adsorbed CH₃CH₂CH₂ on Al/Rh-terminated RhAl(110) / rev-vdW-DF2 / shortest C–Rh bond length between adsorbate and surface 2.21 Å / intramolecular C–C bond length of the adsorbed species 1.52 Å
InGaZnO₄ (amorphous, low density, 5.53 g/cm³), O atom (bonded to 1 In, 1 Ga and 1 Zn; 2.24 Å from the defect) at interstitial H (charge -1; as a hydroxyl; nearest metals In at 2.5 Å, In at 2.7 Å, Ga at 2.9 Å, In at 3.0 Å and Ga at 3.0 Å) / DFT-r2SCAN (remark: such values missed their lab check; a learned potential made the glass; it may ionize in a larger cell; metals trap two of the electrons, and in HSE06 such forms are almost never as stable as charge +1) / NQCC C_Q for ¹⁷O 5.57 MHz / quadrupolar asymmetry parameter η_Q 0.42